Relaxed structures from a DFT study of a neutral Pb atom on Si's site in clean Si(001)-2×1, strained by +1.5% in its plane

They can include metastable forms and reference structures, such as a clean host or a free molecule. Learned potentials proposed many of the starting structures, and made any amorphous part.

A slab (H32PbSi223), relaxed in r2SCAN+rVV10 with the first 64 atoms held:
256
Lattice="15.6054 0 0 0 15.6054 0 0 0 30" pbc="T T F"
H 1.144 1.951 6
H 2.758 1.951 6
H 5.045 1.951 6
H 6.659 1.951 6
H 8.946 1.951 6
H 10.56 1.951 6
H 12.848 1.951 6
H 14.462 1.951 6
H 1.144 5.852 6
H 2.758 5.852 6
H 5.045 5.852 6
H 6.659 5.852 6
H 8.946 5.852 6
H 10.56 5.852 6
H 12.848 5.852 6
H 14.462 5.852 6
H 1.144 9.753 6
H 2.758 9.753 6
H 5.045 9.753 6
H 6.659 9.753 6
H 8.946 9.753 6
H 10.56 9.753 6
H 12.848 9.753 6
H 14.462 9.753 6
H 1.144 13.655 6
H 2.758 13.655 6
H 5.045 13.655 6
H 6.659 13.655 6
H 8.946 13.655 6
H 10.56 13.655 6
H 12.848 13.655 6
H 14.462 13.655 6
Si 0 1.951 6.955
Si 3.901 1.951 6.955
Si 7.803 1.951 6.955
Si 11.704 1.951 6.955
Si 0 5.852 6.955
Si 3.901 5.852 6.955
Si 7.803 5.852 6.955
Si 11.704 5.852 6.955
Si 0 9.753 6.955
Si 3.901 9.753 6.955
Si 7.803 9.753 6.955
Si 11.704 9.753 6.955
Si 0 13.655 6.955
Si 3.901 13.655 6.955
Si 7.803 13.655 6.955
Si 11.704 13.655 6.955
Si 0 0 8.3
Si 3.901 0 8.3
Si 7.803 0 8.3
Si 11.704 0 8.3
Si 0 3.901 8.3
Si 3.901 3.901 8.3
Si 7.803 3.901 8.3
Si 11.704 3.901 8.3
Si 0 7.803 8.3
Si 3.901 7.803 8.3
Si 7.803 7.803 8.3
Si 11.704 7.803 8.3
Si 0 11.704 8.3
Si 3.901 11.704 8.3
Si 7.803 11.704 8.3
Si 11.704 11.704 8.3
Si 1.95 0 9.639
Si 5.852 0 9.646
Si 9.753 0 9.639
Si 13.655 0.002 9.645
Si 1.951 3.901 9.639
Si 5.852 3.902 9.646
Si 9.754 3.901 9.639
Si 13.655 3.902 9.646
Si 1.95 7.803 9.639
Si 5.852 7.802 9.646
Si 9.753 7.803 9.639
Si 13.655 7.802 9.646
Si 1.951 11.704 9.639
Si 5.852 11.704 9.646
Si 9.754 11.704 9.639
Si 13.655 11.702 9.645
Si 1.951 1.951 10.98
Si 5.852 1.951 10.992
Si 9.753 1.951 10.979
Si 13.655 1.952 10.993
Si 1.951 5.852 10.98
Si 5.852 5.852 10.993
Si 9.753 5.852 10.98
Si 13.655 5.852 10.993
Si 1.951 9.753 10.979
Si 5.852 9.753 10.992
Si 9.753 9.753 10.98
Si 13.655 9.752 10.993
Si 1.95 13.655 10.979
Si 5.852 13.655 10.991
Si 9.754 13.655 10.979
Si 13.655 13.655 10.986
Si 0.008 1.952 12.33
Si 3.894 1.951 12.329
Si 7.81 1.951 12.329
Si 11.695 1.951 12.33
Si 0.008 5.852 12.33
Si 3.894 5.853 12.33
Si 7.81 5.851 12.33
Si 11.696 5.852 12.33
Si 0.009 9.753 12.33
Si 3.894 9.753 12.329
Si 7.81 9.753 12.329
Si 11.696 9.752 12.33
Si 0.004 13.655 12.325
Si 3.894 13.655 12.328
Si 7.81 13.654 12.328
Si 11.7 13.655 12.325
Si 3.894 0 13.673
Si 7.817 -0.001 13.671
Si 0.009 3.902 13.676
Si 3.886 3.902 13.673
Si 7.81 3.901 13.675
Si 11.688 3.903 13.674
Si 0.016 7.802 13.674
Si 3.894 7.803 13.675
Si 7.818 7.802 13.673
Si 11.695 7.802 13.676
Si 0.005 11.706 13.67
Si 3.887 11.705 13.671
Si 7.81 11.704 13.673
Si 11.691 11.706 13.669
Si 0.013 15.603 13.669
Si 11.699 15.603 13.67
Si 5.857 0 14.992
Si 13.66 0.002 14.992
Si 1.948 3.902 15.045
Si 5.846 3.901 14.993
Si 9.748 3.901 15.045
Si 13.649 3.902 14.992
Si 1.956 7.803 15.045
Si 5.858 7.803 14.993
Si 9.756 7.802 15.045
Si 13.661 7.802 14.992
Si 1.944 11.71 15.035
Si 5.847 11.704 14.992
Si 9.752 11.708 15.036
Si 13.649 11.702 14.992
Si 1.952 15.601 15.036
Si 9.76 15.599 15.035
Si 5.852 1.95 16.326
Si 13.655 1.954 16.328
Si 5.852 5.852 16.326
Si 13.655 5.852 16.327
Si 5.852 9.754 16.326
Si 13.654 9.75 16.328
Si 5.852 13.655 16.328
Si 13.655 13.655 16.321
Si 1.945 1.943 16.389
Si 9.761 1.941 16.387
Si 1.955 5.852 16.404
Si 9.749 5.852 16.404
Si 1.943 9.763 16.387
Si 9.759 9.761 16.389
Si 1.956 13.655 16.397
Si 9.748 13.654 16.397
Si 3.929 1.94 17.694
Si 7.777 1.938 17.692
Si 11.742 1.952 17.707
Si 15.569 1.954 17.707
Si 3.947 5.854 17.714
Si 7.757 5.85 17.714
Si 11.741 5.853 17.707
Si 15.568 5.851 17.707
Si 11.741 9.75 17.707
Si 3.927 9.766 17.692
Si 7.775 9.764 17.694
Si 15.568 9.752 17.707
Si 3.944 13.656 17.713
Si 7.76 13.653 17.713
Si 11.739 13.654 17.697
Si 15.57 13.656 17.697
Si 3.969 3.884 19.035
Si 7.789 3.879 19.036
Si 3.915 7.825 19.036
Si 7.735 7.82 19.035
Si 11.781 11.706 19.04
Si 15.576 11.709 19.043
Si 11.733 15.601 19.043
Si 15.529 15.604 19.04
Si 3.938 0.002 19.061
Si 7.718 0 19.056
Si 11.781 3.906 19.051
Si 15.58 3.905 19.058
Si 11.729 7.799 19.057
Si 15.528 7.798 19.051
Si 3.986 11.704 19.056
Si 7.766 11.702 19.061
Si 1.919 0.006 20.271
Si 1.987 3.915 20.291
Si 9.787 3.904 20.289
Si 1.916 7.8 20.289
Si 9.717 7.789 20.291
Si 1.982 11.709 20.269
Si 9.785 11.698 20.271
Si 9.722 15.6 20.269
Si 5.884 3.758 20.441
Si 5.82 7.946 20.44
Si 13.684 3.902 20.509
Si 13.625 7.802 20.509
Si 5.88 11.718 20.537
Si 13.683 11.715 20.493
Si 5.823 15.591 20.537
Si 13.626 15.595 20.493
Si 9.767 1.943 21.583
Si 1.947 1.955 21.589
Si 9.791 5.845 21.631
Si 1.913 5.859 21.631
Si 9.756 9.748 21.589
Si 1.936 9.761 21.583
Si 9.754 13.65 21.584
Si 1.949 13.659 21.585
Si 5.853 1.92 21.937
Si 13.657 1.934 21.875
Si 13.655 5.852 21.906
Si 5.851 9.784 21.937
Si 13.652 9.769 21.875
Si 5.852 13.655 21.922
Si 13.655 13.655 21.896
Pb 5.852 5.852 22.048
Si 0.102 1.844 23.099
Si 7.958 1.881 23.133
Si 11.611 2.031 23.103
Si 3.758 2.051 23.147
Si 11.628 5.738 23.147
Si 0.076 5.966 23.147
Si 0.093 9.673 23.104
Si 7.946 9.652 23.147
Si 3.746 9.823 23.133
Si 11.602 9.86 23.098
Si 3.775 13.539 23.131
Si 11.589 13.543 23.116
Si 0.115 13.767 23.116
Si 7.928 13.769 23.13
Si 3.567 5.711 23.34
Si 8.137 5.993 23.34
Si 0.986 11.714 23.844
Si 8.819 11.717 23.844
Si 2.885 15.592 23.844
Si 10.719 15.596 23.845
Si 0.923 3.891 23.889
Si 8.924 3.889 23.949
Si 2.78 7.815 23.949
Si 10.78 7.813 23.888
Si 0.661 0.008 24.529
Si 8.498 0.015 24.533
Si 3.206 11.689 24.535
Si 11.043 11.696 24.529
Si 11.159 3.86 24.559
Si 0.544 7.844 24.56
Si 3.11 3.81 24.669
Si 8.593 7.894 24.67

A slab (H32PbSi223), relaxed in r2SCAN+rVV10 with the first 64 atoms held:
256
Lattice="15.6054 0 0 0 15.6054 0 0 0 30" pbc="T T F"
H 1.144 1.951 6
H 2.758 1.951 6
H 5.045 1.951 6
H 6.659 1.951 6
H 8.946 1.951 6
H 10.56 1.951 6
H 12.848 1.951 6
H 14.462 1.951 6
H 1.144 5.852 6
H 2.758 5.852 6
H 5.045 5.852 6
H 6.659 5.852 6
H 8.946 5.852 6
H 10.56 5.852 6
H 12.848 5.852 6
H 14.462 5.852 6
H 1.144 9.753 6
H 2.758 9.753 6
H 5.045 9.753 6
H 6.659 9.753 6
H 8.946 9.753 6
H 10.56 9.753 6
H 12.848 9.753 6
H 14.462 9.753 6
H 1.144 13.655 6
H 2.758 13.655 6
H 5.045 13.655 6
H 6.659 13.655 6
H 8.946 13.655 6
H 10.56 13.655 6
H 12.848 13.655 6
H 14.462 13.655 6
Si 0 1.951 6.955
Si 3.901 1.951 6.955
Si 7.803 1.951 6.955
Si 11.704 1.951 6.955
Si 0 5.852 6.955
Si 3.901 5.852 6.955
Si 7.803 5.852 6.955
Si 11.704 5.852 6.955
Si 0 9.753 6.955
Si 3.901 9.753 6.955
Si 7.803 9.753 6.955
Si 11.704 9.753 6.955
Si 0 13.655 6.955
Si 3.901 13.655 6.955
Si 7.803 13.655 6.955
Si 11.704 13.655 6.955
Si 0 0 8.3
Si 3.901 0 8.3
Si 7.803 0 8.3
Si 11.704 0 8.3
Si 0 3.901 8.3
Si 3.901 3.901 8.3
Si 7.803 3.901 8.3
Si 11.704 3.901 8.3
Si 0 7.803 8.3
Si 3.901 7.803 8.3
Si 7.803 7.803 8.3
Si 11.704 7.803 8.3
Si 0 11.704 8.3
Si 3.901 11.704 8.3
Si 7.803 11.704 8.3
Si 11.704 11.704 8.3
Si 1.951 0.002 9.637
Si 5.852 0 9.647
Si 9.754 0 9.639
Si 13.655 0 9.647
Si 1.95 3.902 9.638
Si 5.852 3.902 9.647
Si 9.753 3.901 9.639
Si 13.655 3.902 9.647
Si 1.951 7.802 9.638
Si 5.852 7.802 9.647
Si 9.754 7.803 9.639
Si 13.655 7.802 9.647
Si 1.95 11.702 9.637
Si 5.852 11.704 9.647
Si 9.753 11.704 9.639
Si 13.655 11.704 9.647
Si 1.951 1.952 10.978
Si 5.852 1.951 10.994
Si 9.753 1.951 10.979
Si 13.655 1.951 10.993
Si 1.951 5.852 10.978
Si 5.852 5.852 10.994
Si 9.753 5.852 10.979
Si 13.655 5.852 10.994
Si 1.95 9.752 10.978
Si 5.852 9.753 10.993
Si 9.753 9.753 10.979
Si 13.655 9.753 10.994
Si 1.951 13.655 10.971
Si 5.851 13.654 10.994
Si 9.753 13.655 10.978
Si 13.655 13.655 10.994
Si 0.009 1.951 12.329
Si 3.892 1.953 12.33
Si 7.811 1.95 12.33
Si 11.696 1.952 12.33
Si 0.01 5.852 12.329
Si 3.891 5.852 12.329
Si 7.812 5.852 12.33
Si 11.695 5.852 12.33
Si 0.009 9.751 12.33
Si 3.892 9.753 12.329
Si 7.811 9.752 12.33
Si 11.696 9.754 12.33
Si 0.013 13.656 12.324
Si 3.888 13.653 12.324
Si 7.812 13.654 12.329
Si 11.695 13.655 12.329
Si 0.013 0 13.67
Si 7.81 -0.001 13.673
Si 11.687 0.001 13.672
Si 0.017 3.902 13.674
Si 3.891 3.904 13.675
Si 7.818 3.901 13.674
Si 11.695 3.902 13.676
Si 0.01 7.8 13.675
Si 3.884 7.802 13.674
Si 7.811 7.802 13.676
Si 11.688 7.803 13.674
Si 0.023 11.707 13.666
Si 3.888 11.704 13.67
Si 7.82 11.703 13.672
Si 11.696 11.705 13.673
Si 3.878 15.603 13.666
Si 1.946 0.002 15.048
Si 9.749 0 15.046
Si 1.954 3.902 15.048
Si 5.857 3.902 14.99
Si 9.757 3.9 15.046
Si 13.661 3.902 14.991
Si 1.948 7.802 15.048
Si 5.846 7.802 14.991
Si 9.75 7.804 15.046
Si 13.65 7.802 14.99
Si 1.955 11.702 15.048
Si 5.853 11.706 14.982
Si 9.758 11.704 15.046
Si 13.669 11.713 14.978
Si 5.838 15.597 14.978
Si 13.653 15.604 14.982
Si 5.835 1.94 16.304
Si 13.66 1.946 16.314
Si 5.853 5.853 16.327
Si 13.653 5.851 16.328
Si 5.847 9.758 16.314
Si 13.671 9.764 16.305
Si 5.847 13.651 16.318
Si 13.66 13.658 16.318
Si 1.948 1.954 16.407
Si 9.749 1.951 16.404
Si 1.951 5.852 16.405
Si 9.753 5.852 16.401
Si 1.953 9.751 16.407
Si 9.757 9.753 16.404
Si 1.951 13.655 16.402
Si 9.753 13.655 16.401
Si 7.736 1.933 17.684
Si 11.754 1.942 17.697
Si 3.943 1.95 17.71
Si 15.559 1.954 17.711
Si 3.944 5.847 17.711
Si 11.74 5.849 17.711
Si 7.767 5.855 17.711
Si 15.563 5.857 17.711
Si 3.948 9.751 17.71
Si 7.753 9.762 17.698
Si 11.77 9.77 17.684
Si 15.564 9.754 17.71
Si 3.942 13.651 17.706
Si 7.756 13.652 17.699
Si 11.751 13.657 17.699
Si 15.565 13.659 17.706
Si 7.674 3.883 19.021
Si 11.746 3.888 19.049
Si 7.761 7.815 19.049
Si 11.832 7.821 19.021
Si 7.724 11.706 19.049
Si 11.752 11.71 19.045
Si 15.523 11.707 19.048
Si 3.984 15.602 19.048
Si 7.755 15.599 19.045
Si 11.783 15.603 19.049
Si 15.568 0.003 19.055
Si 3.936 3.9 19.062
Si 15.51 3.909 19.053
Si 3.996 7.796 19.053
Si 15.571 7.804 19.063
Si 3.939 11.702 19.055
Si 9.687 3.694 20.162
Si 9.819 8.008 20.162
Si 1.983 0.001 20.267
Si 1.911 3.898 20.265
Si 1.991 7.807 20.265
Si 1.918 11.704 20.267
Si 9.737 11.738 20.256
Si 9.77 15.569 20.256
Si 13.679 0.002 20.517
Si 5.819 3.9 20.543
Si 13.62 3.91 20.539
Si 5.886 7.795 20.539
Si 13.687 7.804 20.543
Si 5.828 11.702 20.517
Si 13.63 11.708 20.518
Si 5.876 15.601 20.518
Si 9.738 1.866 21.588
Si 1.948 1.95 21.585
Pb 9.754 5.85 21.635
Si 1.951 5.853 21.567
Si 1.953 9.755 21.585
Si 9.768 9.835 21.588
Si 1.95 13.655 21.58
Si 9.753 13.654 21.584
Si 5.854 1.941 21.918
Si 13.65 1.954 21.91
Si 5.857 9.751 21.91
Si 13.652 9.763 21.918
Si 5.856 13.651 21.91
Si 13.651 13.659 21.911
Si 5.821 5.852 21.959
Si 13.685 5.853 21.959
Si 3.778 1.845 23.125
Si 11.564 1.917 23.089
Si 7.92 2.039 23.14
Si 0.117 2.054 23.123
Si 0.158 5.749 23.12
Si 3.743 5.956 23.12
Si 3.785 9.65 23.123
Si 11.586 9.666 23.14
Si 7.942 9.788 23.089
Si 0.123 9.86 23.126
Si 7.928 13.526 23.119
Si 0.121 13.554 23.118
Si 3.781 13.756 23.118
Si 11.579 13.784 23.12
Si 7.7 5.735 23.444
Si 11.806 5.972 23.445
Si 0.998 0 23.847
Si 2.904 11.703 23.846
Si 10.713 11.72 23.845
Si 8.793 15.591 23.845
Si 2.892 3.894 23.856
Si 10.764 3.979 23.935
Si 8.743 7.727 23.936
Si 1.009 7.811 23.856
Si 11.019 0.048 24.509
Si 0.67 3.898 24.54
Si 3.231 7.806 24.54
Si 0.679 11.708 24.534
Si 8.488 11.658 24.509
Si 3.222 15.601 24.534
Si 8.484 3.83 24.646
Si 11.022 7.876 24.647

A slab (H32PbSi223), relaxed in r2SCAN+rVV10 with the first 64 atoms held:
256
Lattice="15.6054 0 0 0 15.6054 0 0 0 30" pbc="T T F"
H 1.144 1.951 6
H 2.758 1.951 6
H 5.045 1.951 6
H 6.659 1.951 6
H 8.946 1.951 6
H 10.56 1.951 6
H 12.848 1.951 6
H 14.462 1.951 6
H 1.144 5.852 6
H 2.758 5.852 6
H 5.045 5.852 6
H 6.659 5.852 6
H 8.946 5.852 6
H 10.56 5.852 6
H 12.848 5.852 6
H 14.462 5.852 6
H 1.144 9.753 6
H 2.758 9.753 6
H 5.045 9.753 6
H 6.659 9.753 6
H 8.946 9.753 6
H 10.56 9.753 6
H 12.848 9.753 6
H 14.462 9.753 6
H 1.144 13.655 6
H 2.758 13.655 6
H 5.045 13.655 6
H 6.659 13.655 6
H 8.946 13.655 6
H 10.56 13.655 6
H 12.848 13.655 6
H 14.462 13.655 6
Si 0 1.951 6.955
Si 3.901 1.951 6.955
Si 7.803 1.951 6.955
Si 11.704 1.951 6.955
Si 0 5.852 6.955
Si 3.901 5.852 6.955
Si 7.803 5.852 6.955
Si 11.704 5.852 6.955
Si 0 9.753 6.955
Si 3.901 9.753 6.955
Si 7.803 9.753 6.955
Si 11.704 9.753 6.955
Si 0 13.655 6.955
Si 3.901 13.655 6.955
Si 7.803 13.655 6.955
Si 11.704 13.655 6.955
Si 0 0 8.3
Si 3.901 0 8.3
Si 7.803 0 8.3
Si 11.704 0 8.3
Si 0 3.901 8.3
Si 3.901 3.901 8.3
Si 7.803 3.901 8.3
Si 11.704 3.901 8.3
Si 0 7.803 8.3
Si 3.901 7.803 8.3
Si 7.803 7.803 8.3
Si 11.704 7.803 8.3
Si 0 11.704 8.3
Si 3.901 11.704 8.3
Si 7.803 11.704 8.3
Si 11.704 11.704 8.3
Si 1.95 0.002 9.637
Si 5.852 0 9.647
Si 9.753 0 9.639
Si 13.655 0 9.647
Si 1.951 3.902 9.638
Si 5.852 3.901 9.647
Si 9.754 3.901 9.639
Si 13.655 3.901 9.647
Si 1.95 7.802 9.638
Si 5.852 7.803 9.647
Si 9.753 7.803 9.639
Si 13.655 7.803 9.647
Si 1.951 11.702 9.637
Si 5.852 11.704 9.647
Si 9.754 11.704 9.639
Si 13.655 11.704 9.647
Si 1.95 1.952 10.978
Si 5.852 1.951 10.994
Si 9.754 1.951 10.979
Si 13.655 1.951 10.994
Si 1.951 5.852 10.978
Si 5.852 5.852 10.994
Si 9.753 5.852 10.979
Si 13.655 5.852 10.994
Si 1.951 9.752 10.978
Si 5.852 9.753 10.994
Si 9.753 9.753 10.979
Si 13.655 9.753 10.994
Si 1.951 13.655 10.971
Si 5.852 13.655 10.993
Si 9.753 13.655 10.978
Si 13.655 13.654 10.993
Si 0.009 1.952 12.33
Si 3.892 1.952 12.329
Si 7.811 1.951 12.33
Si 11.696 1.951 12.33
Si 0.01 5.852 12.329
Si 3.892 5.852 12.329
Si 7.811 5.851 12.33
Si 11.695 5.852 12.33
Si 0.01 9.752 12.329
Si 3.892 9.752 12.33
Si 7.811 9.753 12.33
Si 11.695 9.753 12.33
Si 0.013 13.653 12.324
Si 3.888 13.657 12.324
Si 7.812 13.655 12.329
Si 11.695 13.655 12.329
Si 3.889 0 13.67
Si 7.82 0 13.672
Si 11.696 0 13.673
Si 0.01 3.903 13.675
Si 3.884 3.903 13.674
Si 7.811 3.901 13.676
Si 11.688 3.902 13.674
Si 0.017 7.801 13.674
Si 3.891 7.801 13.675
Si 7.818 7.802 13.674
Si 11.695 7.803 13.676
Si 0.013 11.704 13.67
Si 3.878 11.707 13.666
Si 7.81 11.704 13.674
Si 11.687 11.704 13.672
Si 0.023 15.602 13.666
Si 1.955 0.002 15.048
Si 9.758 0 15.046
Si 1.948 3.902 15.048
Si 5.846 3.902 14.991
Si 9.75 3.9 15.046
Si 13.65 3.902 14.99
Si 1.954 7.802 15.048
Si 5.857 7.802 14.99
Si 9.757 7.804 15.046
Si 13.661 7.802 14.991
Si 1.946 11.702 15.048
Si 5.838 11.713 14.978
Si 9.749 11.704 15.046
Si 13.653 11.706 14.982
Si 5.853 15.604 14.982
Si 13.669 15.597 14.978
Si 5.847 1.946 16.314
Si 13.671 1.94 16.304
Si 5.854 5.851 16.328
Si 13.653 5.853 16.328
Si 5.836 9.764 16.304
Si 13.66 9.758 16.314
Si 5.847 13.658 16.318
Si 13.66 13.651 16.318
Si 1.953 1.954 16.407
Si 9.757 1.951 16.404
Si 1.951 5.852 16.405
Si 9.753 5.852 16.401
Si 1.948 9.75 16.407
Si 9.75 9.753 16.404
Si 1.951 13.655 16.401
Si 9.753 13.655 16.401
Si 7.752 1.943 17.697
Si 11.77 1.933 17.684
Si 3.948 1.953 17.71
Si 15.564 1.951 17.709
Si 7.767 5.85 17.711
Si 15.563 5.848 17.711
Si 3.944 5.856 17.711
Si 11.74 5.854 17.711
Si 3.943 9.753 17.709
Si 7.737 9.771 17.684
Si 11.754 9.761 17.697
Si 15.559 9.751 17.71
Si 3.941 13.658 17.706
Si 7.756 13.658 17.699
Si 11.751 13.651 17.699
Si 15.565 13.651 17.706
Si 7.724 -0.001 19.049
Si 7.761 3.889 19.049
Si 11.832 3.882 19.021
Si 7.675 7.822 19.021
Si 11.746 7.815 19.049
Si 3.984 11.707 19.048
Si 7.755 11.711 19.045
Si 11.783 11.706 19.049
Si 11.752 15.599 19.045
Si 15.523 15.603 19.048
Si 3.938 0.002 19.055
Si 3.997 3.908 19.053
Si 15.57 3.9 19.062
Si 3.936 7.804 19.062
Si 15.51 7.796 19.053
Si 15.568 11.702 19.055
Si 9.819 3.695 20.162
Si 9.687 8.009 20.163
Si 1.918 0.001 20.267
Si 1.991 3.897 20.264
Si 1.911 7.807 20.264
Si 1.983 11.703 20.267
Si 9.771 11.739 20.256
Si 9.736 15.57 20.256
Si 5.828 0.002 20.517
Si 5.886 3.91 20.54
Si 13.687 3.901 20.543
Si 5.819 7.803 20.543
Si 13.621 7.794 20.54
Si 5.876 11.708 20.518
Si 13.679 11.702 20.517
Si 13.63 15.601 20.518
Si 9.768 1.867 21.588
Si 1.954 1.951 21.585
Si 1.951 5.852 21.566
Pb 9.753 5.851 21.634
Si 1.948 9.754 21.585
Si 9.738 9.837 21.589
Si 1.95 13.655 21.581
Si 9.753 13.655 21.583
Si 13.653 1.941 21.919
Si 5.857 1.953 21.91
Si 5.854 9.763 21.919
Si 13.65 9.751 21.91
Si 5.856 13.659 21.91
Si 13.65 13.65 21.91
Si 5.821 5.852 21.959
Si 13.686 5.852 21.959
Si 0.124 1.844 23.126
Si 7.942 1.915 23.089
Si 11.586 2.04 23.14
Si 3.785 2.055 23.123
Si 3.743 5.749 23.119
Si 0.158 5.955 23.119
Si 0.117 9.649 23.123
Si 7.92 9.664 23.141
Si 11.564 9.79 23.089
Si 3.778 9.859 23.126
Si 11.578 13.527 23.12
Si 3.781 13.554 23.118
Si 0.12 13.755 23.118
Si 7.928 13.782 23.119
Si 11.806 5.735 23.444
Si 7.7 5.971 23.444
Si 2.904 0.001 23.847
Si 0.997 11.702 23.847
Si 8.793 11.718 23.846
Si 10.713 15.591 23.845
Si 1.01 3.892 23.856
Si 8.741 3.977 23.935
Si 10.764 7.728 23.935
Si 2.891 7.811 23.856
Si 8.487 0.046 24.51
Si 3.231 3.899 24.541
Si 0.67 7.805 24.54
Si 3.222 11.709 24.534
Si 11.019 11.658 24.511
Si 0.679 15.6 24.534
Si 11.021 3.831 24.644
Si 8.485 7.874 24.647
